DFT results

We ran transition-state theory on optB88-vdW//r2SCAN+rVV10 on the reaction Ru(cymene)(chd) → Ru(chd)* + cymene* (Ru(cymene)(chd) = (1,3-cyclohexadiene)(p-cymene)ruthenium) on clean (111) surface of platinum (at a gas pressure of 10 Pa, in a 1.07 nm² simulation cell) (remark: r2SCAN+rVV10 missed its lab check on sticking probabilities; from a constrained structure, not a true saddle; its electronic state is in doubt; with estimated vibrations) and found that its log10 of the rate constant of the reverse reaction in s⁻¹ at 250 °C is 8.0. When the reaction Ru(tmm)(CO)3 → RuC7H6O3* (in which its C bonds to the surface's O; Ru(tmm)(CO)3 = tricarbonyl(trimethylenemethane)ruthenium) on adsorbate-free amorphous HfO2 (at a gas pressure of 10 Pa, in a 1.19 nm² simulation cell) is calculated with transition-state theory on rev-vdW-DF2//r2SCAN+rVV10 (remark: this method missed its lab check on sticking probabilities; one patch of a glass that a learned potential made; the adsorbed molecule has a nearly broken bond), the Arrhenius activation energy E_a with the adsorbed state as initial state, T = 250 °C is 0.24 eV, the log10 of the rate constant from the adsorbed state in s⁻¹ at 250 °C is 10.3 and the log10 of the forward turnover frequency in s⁻¹ at 250 °C, neglecting the reverse reaction is 3.2. When the reaction Ru(chd)(CO)3 → C9H7O3Ru* + H* (by C-H scission, on the surface's metal atoms; Ru(chd)(CO)3 = tricarbonyl(1,3-cyclohexadiene)ruthenium) at a full inhibitor layer of ethanol (bound by EtOH → C2H5O* + ½ H2; 6.7 per nm²) on clean TiN(100) surface (1.78 nm² supercell) is calculated with rev-vdW-DF2//r2SCAN+rVV10 (remark: not checked against measurements; from a constrained structure, not a true saddle; its electronic state is in doubt), the activation energy E_a referenced to the adsorbed state is 3.71 eV. We ran r2SCAN+rVV10 on H2O adsorbed on a full inhibitor layer of HCOOH (bound by HCOOH → CHO2* + ½ H2; 7.4 per nm²) on clean (110) surface of tungsten (1.48 nm² supercell) and found that its d(H_ads–O_surf), shortest is 1.98 Å and its net QTAIM (Bader) charge of the adsorbed species is -0.01 e. We ran rev-vdW-DF2//r2SCAN+rVV10 on the reaction Mo(PhEt)(PhEt·H)* + H2 → MoH(PhEt)(PhEt·H)* + H* (with that H on an atom that held the fragment) on methylated amorphous SiO2 (a model of SiOCH), with 2.8 Si-CH3 and 1.4 OH per nm², carrying the product of O-H* + Mo(PhEt)2 → O-Mo(PhEt)(PhEt·H)* (1.45 nm² supercell) (remark: not checked against measurements; a product has no bond to the surface, and might desorb; one patch of a glass that a learned potential made; other bonds change too; the precursor's own reaction is doubtful; the slab may have a lower form) and found that its energy of the adsorbed products relative to the separated reactants is -0.20 eV. We ran transition-state theory on rev-vdW-DF2//r2SCAN+rVV10 on bis(ethylcyclopentadienyl)ruthenium adsorbed on a full inhibitor layer of (dimethylamino)trimethylsilane (bound by SiMe3(NMe2) → SiC3H9* + C2H6N*; 1.1 per nm²), less one molecule per cell, on 0.25 ML O(hcp)/Ru(0001) in the (2×2) phase (1.76 nm² supercell) (remark: not checked against measurements; with estimated vibrations) and found that its Arrhenius activation energy E_a,des for desorption of the intact molecule, T = 250 °C is 1.28 eV, its 150 °C rate constant for desorption as the intact molecule, as log10(k/s⁻¹) is 2.0, its 250 °C rate constant for desorption as the intact molecule, as log10(k/s⁻¹) is 5.0 and its 350 °C rate constant for desorption as the intact molecule, as log10(k/s⁻¹) is 6.9. When (benzene)(1,3-cyclohexadiene)ruthenium adsorbed on a full inhibitor layer of butanethiol (bound by BuSH → C4H9S* + ½ H2; 6.1 per nm²), less one molecule per cell, on clean (111) surface of copper (at a gas pressure of 10 Pa, in a 1.48 nm² simulation cell) is calculated with transition-state theory on optB88-vdW//r2SCAN+rVV10 (remark: not checked against measurements; with estimated vibrations), the log10 of the equilibrium site occupancy (fraction of sites) by the intact molecule at 250 °C, neglecting reactions is -7.4. When the reaction MoF6 → MoF6* (between the inhibitors) at a full inhibitor layer of butanal (bound by butanal → C4H7O* + ½ H2; 5.9 per nm²), less one molecule per cell, on clean (110) surface of molybdenum (1.54 nm² supercell) is calculated with rev-vdW-DF2//r2SCAN+rVV10 (remark: not checked against measurements; other bonds change too), the energy of the adsorbed products relative to the separated reactants is -2.02 eV. When the reaction Mo(CO)2(NO)* + H2 → Mo(CO)(NO)(H2)* + CO (with further changes of bonds, with the co-reactant's H-H bond parted) on hydroxylated monoclinic ZrO2(-111), with 4.5 bridging OH per nm², carrying the product of O-H* + Mo(MeCp)(CO)2(NO) → O-Mo(CO)2(NO)* + MeCpH (1.33 nm² supercell) is calculated with optB88-vdW//r2SCAN+rVV10 (remark: not checked against measurements; other bonds change too; the reference surface relaxed to a lower form), the E(separated products) − E(separated reactants) is 1.18 eV and the desorption energy of the gaseous by-product is 0.25 eV. We ran RPBE//r2SCAN+rVV10 on the reaction BuSH → SBu* + H* (by S-H scission, with the H going to the surface's N; BuSH = butanethiol) on clean c-TaN(100), distorted (1.54 nm² supercell) (remark: r2SCAN+rVV10 missed its lab check on barriers; a structure isn't fully relaxed; its electronic state is in doubt; the ideal slab's distortion is peculiar to this cell) and found that its activation energy E_a referenced to the adsorbed state is 0.47 eV and its transition-state energy referenced to the reactants at infinite separation is 0.48 eV. When Mo(C6H6)2 adsorbed on wurtzite CoO(0001) with 5.7 bridging OH per nm² (a model of cobalt's native oxide) (1.40 nm² cell, gas at 10 Pa) is calculated with transition-state theory on rev-vdW-DF2//r2SCAN+rVV10 (remark: not checked against measurements; a structure isn't fully relaxed; this method nearly closes the oxide's gap), the log10 of the equilibrium site occupancy (fraction of sites) by the intact molecule at 250 °C, neglecting reactions is -7.1.